First-principles data

We ran r²SCAN+rVV10 on Cl₆HgNa₂Pd (space group P1) and found that its Hg 5d orbital occupancy per atom is 9.9, its occupied Hg 5d band centre relative to the VBM is -6.23 eV, its Pd 4d orbital occupancy per atom is 8.8, its occupied Pd 4d band centre relative to the VBM is -1.62 eV, its Cl 3p orbital occupancy per atom is 5.5 and its occupied Cl 3p band centre relative to the VBM is -2.59 eV.

We ran r²SCAN on LaFeGe2 (space group P-1) and found that its Ge 4s orbital occupancy per atom is 1.4, its centroid of the occupied Ge 4s PDOS (EF = 0) is -8.81 eV, its Ge 4p orbital occupancy per atom is 2.9 and its centroid of the occupied Ge 4p PDOS (EF = 0) is -2.96 eV.

When O₂Si (space group C222₁) is calculated with r²SCAN, the Si 3p orbital occupancy per atom is 0.9, the occupied Si 3p band centre relative to the VBM is -4.61 eV, the O 2p orbital occupancy per atom is 5.2 and the occupied O 2p band centre relative to the VBM is -2.72 eV.

When Y2RhGa3 (space group Cm) is calculated with r²SCAN, the Ga 4p orbital occupancy per atom is 2.2 and the centroid of the occupied Ga 4p PDOS (EF = 0) is -2.82 eV.

When Mg2In3Ga4 (space group P-1) is calculated with r²SCAN, the In 5s orbital occupancy per atom is 1.2, the centroid of the occupied In 5s PDOS (EF = 0) is -4.96 eV, the In 5p orbital occupancy per atom is 1.9, the centroid of the occupied In 5p PDOS (EF = 0) is -3.60 eV, the Ga 4s orbital occupancy per atom is 1.2 and the centroid of the occupied Ga 4s PDOS (EF = 0) is -6.18 eV.

When MgRhSb (space group F-43m) is calculated with r²SCAN, the Rh 4d orbital occupancy per atom is 8.7, the centroid of the occupied Rh 4d PDOS (EF = 0) is -2.43 eV, the Sb 5s orbital occupancy per atom is 1.7, the centroid of the occupied Sb 5s PDOS (EF = 0) is -9.94 eV, the Sb 5p orbital occupancy per atom is 3.7 and the centroid of the occupied Sb 5p PDOS (EF = 0) is -3.54 eV.

We ran r²SCAN on Hf₅MnRu₄ (space group P4/mmm) and found that its Hf 5d orbital occupancy per atom is 2.9, its centroid of the occupied Hf 5d PDOS (EF = 0) is -2.60 eV, its Mn 3d orbital occupancy per atom is 6.0, its centroid of the occupied Mn 3d PDOS (EF = 0) is -1.01 eV, its Ru 4d orbital occupancy per atom is 7.4 and its centroid of the occupied Ru 4d PDOS (EF = 0) is -2.63 eV.

We ran r²SCAN on Bi₂O₉Se₂ (space group P-1) and found that its O 2p orbital occupancy per atom is 4.9 and its occupied O 2p band centre relative to the VBM is -2.44 eV.

When C₈H₁₄INO₂Si (space group P2₁) is calculated with r²SCAN+rVV10, the N 2p orbital occupancy per atom is 2.5, the occupied N 2p band centre relative to the VBM is -5.30 eV, the H 1s orbital occupancy per atom is 0.6, the occupied H 1s band centre relative to the VBM is -5.22 eV, the Si 3p orbital occupancy per atom is 1.3 and the occupied Si 3p band centre relative to the VBM is -4.04 eV.

When Mn2Cu3Ge (space group P63/mmc) is calculated with r²SCAN, the Ge 4p orbital occupancy per atom is 3.7 and the centroid of the occupied Ge 4p PDOS (EF = 0) is -4.14 eV.

When NbRh₆W (space group P-6m2) is calculated with r²SCAN, the Nb 4d orbital occupancy per atom is 4.1, the centroid of the occupied Nb 4d PDOS (EF = 0) is -3.20 eV, the W 5d orbital occupancy per atom is 4.7, the centroid of the occupied W 5d PDOS (EF = 0) is -3.36 eV, the Rh 4d orbital occupancy per atom is 8.2 and the centroid of the occupied Rh 4d PDOS (EF = 0) is -3.26 eV.

We ran r²SCAN on Se₆Ta₃Y (space group P6₃22) and found that its Y 4d orbital occupancy per atom is 1.8, its Ta 5d orbital occupancy per atom is 4.1, its occupied Ta 5d band centre relative to the VBM is -3.19 eV, its Se 4p orbital occupancy per atom is 4.4 and its occupied Se 4p band centre relative to the VBM is -4.34 eV.